## a-SiO₂-coated a-InGaZnO₄ (model structure 2), O vacancy with 2 N in place of 2 O beside it (charge 0; 2.6 Å into the amorphous InGaZnO4 from the interface; nearest its centre are Ga at 1.0 Å, N at 1.1 Å and N at 2.0 Å) in a stack
PBEsol on HSE06 geometries results
remark: atoms' shifts narrowly missed their lab check; one small model of the interface; includes a wider rearrangement of the stack; atoms move off their sites
initial-state Ga 2p binding-energy shift caused by the defect (one atom 1.0 Å from the defect's centre): -0.16 eV
initial-state O 1s binding-energy shift caused by the defect (one atom 2.5 Å from the defect's centre): 0.61 eV
initial-state Ga 2p binding-energy shift caused by the defect (one atom 2.5 Å from the defect's centre): 0.01 eV
initial-state In 3d binding-energy shift caused by the defect (one atom 2.6 Å from the defect's centre): -0.16 eV
initial-state Ga 2p binding-energy shift caused by the defect (one atom 2.7 Å from the defect's centre): -0.25 eV
initial-state O 1s binding-energy shift caused by the defect (one atom 2.7 Å from the defect's centre): -0.14 eV